Calculated properties

Formula & Space group & Method & Phonon-limited resistivity at 300 K [μΩ cm] \\
\hline
Li$_{3}$PdH$_{3}$ & P4/mmm, tetragonal & r2SCAN & 16.3 \\
Li$_{3}$In$_{2}$ & R-3m, rhombohedral & r2SCAN & 11.7 \\
Y$_{2}$SiBr & P6$_{3}$/mmc, hexagonal & PBEsol & 36.2 \\
NiIrBe2 & Fm-3m & PBEsol & 3.3 \\